PoS (No. 66) by r2SCAN+rVV10 => density 6.97 g/cm³, cohesive energy 2.75 eV/atom, states at Fermi level 0.119 per eV per atom
Sc7Ta2N7 (No. 160) by r2SCAN => density 6.50 g/cm³, energy above competing phases 73 meV/atom, cohesive energy 6.69 eV/atom, states at Fermi level 0.19 per eV per atom
Pd2TlPb3 (No. 42) by r2SCAN => density 12.34 g/cm³, energy above competing phases 7 meV/atom, cohesive energy 3.32 eV/atom, states at Fermi level 0.41 per eV per atom
Li2HfZrCo2Si2 (No. 115) by r2SCAN => density 7.33 g/cm³, energy above competing phases 69 meV/atom, cohesive energy 4.79 eV/atom
Ni5RuAl3Te (No. 129) by r2SCAN => density 7.03 g/cm³, cohesive energy 4.72 eV/atom, states at Fermi level 0.467 per eV per atom
FeNiB2 (No. 59) by r2SCAN => density 7.12 g/cm³, energy above competing phases -4 meV/atom, cohesive energy 5.69 eV/atom, states at Fermi level 0.21 per eV per atom
Co4Ni16OsPt19 (No. 79) by r2SCAN => density 16.00 g/cm³, energy above competing phases 23 meV/atom, cohesive energy 5.34 eV/atom, states at Fermi level 0.85 per eV per atom
Ta2O5 (No. 12) by r2SCAN+rVV10 => density 7.63 g/cm³, energy above competing phases 34 meV/atom, cohesive energy 7.52 eV/atom; vs experiment: Ta2O5 (rhombic): density = 8.2 g/cm³, cohesive energy = 7.1745 eV per atom (0 K)
Sc37Si30S7 (No. 65) by r2SCAN => density 3.39 g/cm³, energy above competing phases 2 meV/atom, cohesive energy 5.29 eV/atom, states at Fermi level 0.44 per eV per atom
Mo2P (No. 62) by r2SCAN => density 8.32 g/cm³, energy above competing phases 12 meV/atom, cohesive energy 5.34 eV/atom, states at Fermi level 0.47 per eV per atom
LiAlZr6I12 (R-3) by r2SCAN+rVV10 => density 5.43 g/cm³, energy above competing phases 80 meV/atom, cohesive energy 3.90 eV/atom
Ba3Sr2Sn4O13 (No. 63) by r2SCAN+rVV10 => density 6.69 g/cm³, energy above competing phases 14 meV/atom, cohesive energy 5.39 eV/atom